DFT results

The reaction [C6H5S]* + Mo(CO)6 → [C6H5S]Mo(CO)5* + CO at a full inhibitor layer of benzenethiol (bound by PhSH → C6H5S* + ½ H2; 2.8 per nm²), less one molecule per cell, on TiN(100) (clean surface) (1.78 nm² supercell) was studied in rev-vdW-DF2//r²SCAN+rVV10 (remark: not checked against measurements), where its ΔE‡ relative to the separated reactants equals 0.55 eV, its reaction energy before product desorption, relative to the separated reactants equals 0.22 eV and its ΔEr for non-interacting reactants going to non-interacting products equals 0.04 eV.
The reaction Mo(CO)5* + H2 → Mo(CO)4(H2)* + CO on wurtzite CoO(0001) with 5.7 bridging OH per nm² (a model of cobalt's native oxide), carrying the product of Mo(CO)6 → Mo(CO)5* + CO (1.40 nm² supercell) was studied in optB88-vdW//r²SCAN+rVV10 (remark: not checked against measurements; a lower path may exist; the ligand could probably leave far faster unaided; this method nearly closes the oxide's gap), where its energy barrier with respect to the adsorbed state equals 0.52 eV and its ΔE‡ relative to the separated reactants equals 0.41 eV.
Within transition-state theory on ωB97M-V//r²SCAN+rVV10, the reaction O-H* + GaMe3 → O-GaMe2* + CH4 (GaMe3 = trimethylgallium) at a full inhibitor layer of aniline (bound by aniline + OH* → C6H6N* + H2O; 4.2 per nm²) on a-HfO2 slab with 6.7 surface OH per nm² (1.19 nm² supercell, gas pressure 10 Pa) (remark: not checked against measurements; one patch of a glass that a learned potential made; with estimated vibrations) is found to have an Arrhenius activation energy at 250 °C, relative to the adsorbed state of 1.26 eV, a base-10 logarithm of the unimolecular rate constant from the adsorbed state in s⁻¹ at 250 °C of -4.1, a log10 of the backward rate constant (s⁻¹) at 250 °C of -10.5, an Ea,des of the gaseous product at 250 °C (Arrhenius) of 0.06 eV, a lg(k_des/s⁻¹) for gaseous product desorption, T = 250 °C of 12.1 and a log10 of the reaction probability per surface collision at 250 °C of -15.2.
Within transition-state theory on r²SCAN+rVV10, tetrakis(dimethylamido)hafnium adsorbed on a full inhibitor layer of (dimethylamino)trimethylsilane (bound by SiMe3(NMe2) + H* → SiC3H9* + C2H7N; 3.4 per nm²) on (2×1)-reconstructed Si(100) with each dimer capped by one OH and one H (OH groups all on the same side of the row) (1.18 nm² supercell, gas pressure 10 Pa) (remark: not checked against measurements; with estimated vibrations) is found to have a log10(equilibrium coverage) of the molecularly adsorbed species at 250 °C, as a fraction of sites and with reactions neglected of -10.5.